Q: What does r²SCAN give for MgS6Zn5 in No. 21?
A: The volume per atom is 20.0 Å³ per atom.